First-principles data

Q: What does r²SCAN give for an aluminum-for-gallium substitution in hexagonal Zr5Ga3 [P63/mcm] (16.7% Al)?
A: The density of states within about 0.4 eV of the Fermi level is 0.898 states/eV per atom.

Q: What does PBEsol give for Au substituting for Cu (site 2 of 3) in AgCu5 [Cmmm] (1 in 30)?
A: The density of states within about 0.4 eV of the Fermi level is 0.293 states/eV per atom.

Q: What does HSE06 give for a silver-for-cadmium substitution in tetragonal Yb2CdS4 [I41/amd] (1 in 4)?
A: The density of states within about 0.4 eV of the Fermi level is 0.630 states/eV per atom.

Task: estimate the optPBE-vdW result for a phosphorus-for-selenium substitution (site 2 of 2) in triclinic TaW4S8Se2 [P1] (1 in 4) (remark: doubtful: the average over energy may be far from the value at the Fermi level itself, and can even change the other way).
Answer: density of states within about 0.4 eV of the Fermi level 0.305 states/eV per atom

Q: What does PBEsol give for a zirconium-for-yttrium substitution in hexagonal YPdSn [P-62m] (16.7% Zr)?
A: The density of states within about 0.4 eV of the Fermi level is 0.377 states/eV per atom.

Task: estimate the r²SCAN result for a zinc-for-aluminum substitution in cubic Ni7Al [Fm-3m] (1 in 4).
Answer: density of states within about 0.4 eV of the Fermi level 0.982 states/eV per atom, spin polarisation near the Fermi level -61.81 %, net spin moment of the cell 15.63 μB and largest spin moment on one atom 0.802 μB

Q: What does r²SCAN give for an aluminum-for-zinc substitution in tetragonal MgAgZn2 [I4/mmm] (1 in 16)?
A: The density of states within about 0.4 eV of the Fermi level is 0.261 states/eV per atom.

Task: estimate the PBEsol result for orthorhombic Y5Rh2Pd [Fmmm] (remark: doubtful: it relaxed to a cell whose proportions differ from the given one's by over 8%).
Answer: density of states within about 0.4 eV of the Fermi level 0.867 states/eV per atom

Task: estimate the HSE06 result for a neutral Ir vacancy (10-fold site) in TiIrGe [P-62c] (36-atom cell).
Answer: density of states within about 0.4 eV of the Fermi level 0.246 states/eV per atom

Q: What does r²SCAN give for a vanadium-for-silicon substitution in trigonal TaSi2 [P3112] (1 in 18)?
A: The density of states within about 0.4 eV of the Fermi level is 0.323 states/eV per atom.

Q: What does SOGGA11 give for orthorhombic Nb2VCr [Cmmm]?
A: The density of states within about 0.4 eV of the Fermi level is 1.365 states/eV per atom.

Task: estimate the r²SCAN result for a hafnium-for-tantalum substitution (next to 4 Ir and 4 Mo) in orthorhombic Ta4Mo3Ir [Pmmm] (6.25% Hf).
Answer: density of states within about 0.4 eV of the Fermi level 0.521 states/eV per atom